Computed values

At the r²SCAN level, CrSbF6 [R-3] (on the lattice of MoSbF6) shows a mean distance to the nearest neighbour of 1.960 Å and a mean distance from the Cr site to its 6 nearest neighbours of 1.925 Å.
At the r²SCAN level, Mo3Ru [P4/mmm] (on the lattice of Ta3Ru) shows a mean distance to the nearest neighbour of 2.779 Å and a mean distance from the Mo site to its first shell of neighbours of 2.932 Å.
At the r²SCAN level, Sc3Zr2TiCo6 [Cmmm] (+2.4% biaxial strain in the (001) plane, other dimensions held) (remark: doubtful) shows a mean distance to the nearest neighbour of 2.712 Å, a shortest distance from Ti to its first shell of neighbours of 2.679 Å and a longest distance from Ti to its first shell of neighbours of 2.715 Å.
According to r²SCAN, ordered In0.4Ga0.6As0.8Sb0.2 [Cm] (on the lattice of In2Al3As4Sb) has a mean distance to the nearest neighbour of 2.512 Å and a mean distance from the Ga site to its 4 nearest neighbours of 2.509 Å.
According to r²SCAN, BaAgO2 [Cmmm] has a mean distance to the nearest neighbour of 2.240 Å, a lattice constant a of 7.867 Å, a lattice constant b of 10.39 Å, a lattice constant c of 3.460 Å and a mean distance from the Ba site to its 6 nearest neighbours of 2.681 Å.
At the GGA-PBEsol level, strontium zirconium trioxide [R3c] (on the lattice of CaZrO3) shows a mean distance to the nearest neighbour of 2.107 Å and a mean distance from the Sr site to its 6 nearest neighbours of 2.563 Å.
According to r²SCAN, Au3Ag4 [Immm] (+3.6% uniaxial strain along [010], other dimensions held) has a mean distance to the nearest neighbour of 2.876 Å, a shortest distance from Ag to its first shell of neighbours of 2.876 Å and a longest distance from Ag to its first shell of neighbours of 2.973 Å.
At the r²SCAN level, Hf3CN2 [P-62m] (on the lattice of Nb3CN2) shows a mean distance to the nearest neighbour of 2.239 Å and a mean distance from the Hf site to its 6 nearest neighbours of 2.240 Å.
According to r²SCAN, Mg2ScZrAu2Cu2 [P-4m2] (on the lattice of Mg2ScZrAu2Ag2) has a mean distance to the nearest neighbour of 2.874 Å and a mean distance from the Cu site to its 8 nearest neighbours of 2.895 Å.
At the r²SCAN level, YLuO2H2 [P-4m2] (on the lattice of LaYO2H2) shows a mean distance to the nearest neighbour of 2.365 Å and a mean distance from the Lu site to its 8 nearest neighbours of 2.357 Å.
At the r²SCAN level, La3AuCu2 [P4/mmm] (on the lattice of La3AuZn2) shows a mean distance to the nearest neighbour of 3.245 Å and a mean distance from the Cu site to its 14 nearest neighbours of 3.458 Å.
At the r2SCAN+D3(BJ) level, trigonal Se [P3121] (at 4 GPa) (remark: doubtful: two programs disagree under rev-vdW-DF2) shows a mean distance to the nearest neighbour of 2.407 Å, a shortest distance from Se to its first shell of neighbours of 2.407 Å and a longest distance from Se to its first shell of neighbours of 2.407 Å.